DFT results

At the r2SCAN level, Rb4STe (space group R-3m) shows an elastic stiffness c44 of 6.89 GPa, a Poisson's ratio (Voigt–Reuss–Hill average) of 0.322, a longitudinal sound velocity vl (polycrystalline) of 2.719 km s⁻¹, an isotropic aggregate VS of 1.394 km s⁻¹ and a Debye temperature from elastic constants of 130.3 K.
At the MACE-MPA-0+D3(BJ) (machine-learned potential) level, HgZn5Se2Te4 (space group P3) shows an elastic stiffness c44 of 15.51 GPa and a Poisson's ratio (Voigt–Reuss–Hill average) of 0.339.
At the PET-OMat-S (machine-learned potential) level, Ag3Y2Ba (space group P4/mmm) shows an elastic stiffness c44 of 17.54 GPa, a Poisson's ratio (Voigt–Reuss–Hill average) of 0.312, a longitudinal sound velocity vl (polycrystalline) of 3.294 km s⁻¹, an isotropic aggregate VS of 1.722 km s⁻¹ and a Debye temperature from elastic constants of 190.7 K.
According to PET-OMat-S (machine-learned potential), Ru7Ge2Si5 (space group P4/mmm) has an elastic stiffness c44 of 76.48 GPa and a Poisson's ratio (Voigt–Reuss–Hill average) of 0.308.
According to PET-OMat-S (machine-learned potential), Ta4HfC5 (space group I4/mmm) has an elastic stiffness c44 of 151.1 GPa, a Poisson's ratio (Voigt–Reuss–Hill average) of 0.240, a longitudinal sound velocity vl (polycrystalline) of 6.232 km s⁻¹, an isotropic aggregate VS of 3.646 km s⁻¹ and a Debye temperature from elastic constants of 534.1 K.
At the PET-OMat-S (machine-learned potential) level, MnPbLi2Cl6 (space group R-3) shows an elastic stiffness c44 of 10.88 GPa, a maximum phonon frequency at Γ (simulation cell) of 265.3 cm^-1, a Poisson's ratio (Voigt–Reuss–Hill average) of 0.325, a longitudinal sound velocity vl (polycrystalline) of 3.524 km s⁻¹, an isotropic aggregate VS of 1.796 km s⁻¹ and a Debye temperature from elastic constants of 206.1 K.
According to PET-OMat-S (machine-learned potential), Co8NbZr3 (space group R3m) has an elastic stiffness c44 of 75.74 GPa and a Poisson's ratio (Voigt–Reuss–Hill average) of 0.297.
At the EAM (force field) level, AlAuNiZr (space group P-3m1) shows an elastic stiffness c44 of 23.89 GPa, a Poisson's ratio (Voigt–Reuss–Hill average) of 0.449, a longitudinal sound velocity vl (polycrystalline) of 3.776 km s⁻¹, an isotropic aggregate VS of 1.146 km s⁻¹ and a Debye temperature from elastic constants of 148.9 K.
According to HSE06, InBPSb (space group P3m1) has an elastic stiffness c44 of 38.82 GPa, a Poisson's ratio (Voigt–Reuss–Hill average) of 0.224, a longitudinal sound velocity vl (polycrystalline) of 5.262 km s⁻¹, an isotropic aggregate VS of 3.140 km s⁻¹ and a Debye temperature from elastic constants of 371.4 K.
At the PET-OMat-S (machine-learned potential) level, GaAl2Ru12 (space group I4/m) shows an elastic stiffness c44 of 103.4 GPa, a maximum phonon frequency at Γ (simulation cell) of 290.7 cm^-1, an energy of mixing ΔE_mix (reference states: Ru4Ga and Ru4Al, both in space group I4/m) of -0.844 meV/atom, a Poisson's ratio (Voigt–Reuss–Hill average) of 0.339, a longitudinal sound velocity vl (polycrystalline) of 5.873 km s⁻¹ and an isotropic aggregate VS of 2.902 km s⁻¹.
At the MACE-MPA-0 (machine-learned potential) level, Al3WHf2 (space group R-3m) shows an elastic stiffness c44 of 91.48 GPa, a Poisson's ratio (Voigt–Reuss–Hill average) of 0.266, a longitudinal sound velocity vl (polycrystalline) of 5.064 km s⁻¹, an isotropic aggregate VS of 2.858 km s⁻¹ and a Debye temperature from elastic constants of 365.4 K.
According to MACE-MPA-0 (machine-learned potential), CrGeO4 (space group I41md) has an elastic stiffness c44 of 92.94 GPa, a Poisson's ratio (Voigt–Reuss–Hill average) of 0.272, a longitudinal sound velocity vl (polycrystalline) of 7.820 km s⁻¹, an isotropic aggregate VS of 4.373 km s⁻¹ and a Debye temperature from elastic constants of 674.5 K.
According to PET-OMat-S+D3(BJ) (machine-learned potential), Al5GaN5P (space group R3) has an elastic stiffness c44 of 81.60 GPa, a maximum phonon frequency at Γ (simulation cell) of 695.3 cm^-1, an energy of mixing ΔE_mix (reference states: Al6N5P and Ga6N5P, both in space group R3) of -9.537 meV/atom, a Poisson's ratio (Voigt–Reuss–Hill average) of 0.262, a Vickers hardness HV from an empirical formula of 14.05 GPa and a longitudinal sound velocity vl (polycrystalline) of 8.990 km s⁻¹.
At the PBEsol level, Sn4Ni15Sb (space group P4/mmm) shows an elastic stiffness c44 of 106.6 GPa and a Poisson's ratio (Voigt–Reuss–Hill average) of 0.296.
According to MACE-MPA-0 (machine-learned potential), LaScNi2Sn2 (space group P-3m1) has an elastic stiffness c44 of 39.40 GPa and a Poisson's ratio (Voigt–Reuss–Hill average) of 0.286.
According to PET-OMat-S (machine-learned potential), GaCoRuV (space group P4mm) has an elastic stiffness c44 of 94.81 GPa, a Poisson's ratio (Voigt–Reuss–Hill average) of 0.311, a longitudinal sound velocity vl (polycrystalline) of 5.841 km s⁻¹, an isotropic aggregate VS of 3.057 km s⁻¹ and a Debye temperature from elastic constants of 434.0 K.